A Cd(Na) center (site 1 of 2) in weberite Na₂NiGaF₇ (sublattice concentration 1/8) was studied in r2SCAN meta-GGA (remark: not the ground state), where its net spin moment of the cell equals 9 μB and its largest spin moment on one atom equals 1.761 μB. Within SCAN, a N(O) center (site 2 of 8) in Ta₂NbSbO₁₀ (Cm) (5% N-doped) is found to have a net spin moment of the cell of 1 μB and a largest spin moment on one atom of 0.578 μB. Mn substituting for Ti in TiPdSi (Pnma) (25% Mn) was studied in DFT (PBEsol), where its net spin moment of the cell equals 2.969 μB and its largest spin moment on one atom equals 3.035 μB. Within SCAN, a Co(Fe) center in FePO₄ (C222₁) (sublattice concentration 1/4) (remark: not the ground state) is found to have a net spin moment of the cell of 19 μB and a largest spin moment on one atom of 4.109 μB. Within HSE06 hybrid DFT, a neutral V(Bi) center in Li₄SrBi₂ (R3̄m) (49-site supercell) (remark: doubtful) is found to have a net spin moment of the cell of 1 μB. A Si(Al) center (next to 2 As and 2 P) in InAl₃P₂As₂ (P4̄m2) (sublattice concentration 1/12) was studied in DFT-LDA (remark: doubtful), where its net spin moment of the cell equals 0.260 μB and its largest spin moment on one atom equals 0.070 μB. Cd substituting for Tl in RbTlI2 (R3m) (1 in 7) was studied in EV93, where its net spin moment of the cell equals 0.995 μB and its largest spin moment on one atom equals 0.342 μB. A neutral V(Fr) center in FrSbO₃ (P1̄) (30-site supercell) was studied in r2SCAN meta-GGA (remark: doubtful: the cell isn't fully relaxed), where its net spin moment of the cell equals 1 μB and its largest spin moment on one atom equals 0.555 μB.